Compound; System; Theory; Remark; Result
gallium-doped Hf0.5Zr0.5O2 in the polar Pca2_1 phase, Ga on 6.25% of cation sites with compensating V_O on 1.56% of O sites; film constrained in plane to the (001) net of the polar phase, biaxially strained by 0%, own lowest-energy orientation, alloy modeled by one Hf15Zr15Ga2O63 SQS; r²SCAN+rVV10; -; "volume per cation site 33.34 Å³; mean in-plane stress (positive if tensile) 0.0 GPa"
amorphous In-Zn oxide (In:Zn = 1:3); "Zn atom (bonded to 4 O; 2.94 Å from the defect) at interstitial H (charge -1; as H on metal; nearest metals Zn at 1.8 Å, Zn at 1.9 Å, In at 2.1 Å, Zn at 2.9 Å and Zn at 3.0 Å)"; LAK on r²SCAN geometries; "such values missed their lab check; a learned potential made the glass; usually not the lowest form at this charge"; quadrupole coupling C_Q of ⁶⁷Zn -20.2 MHz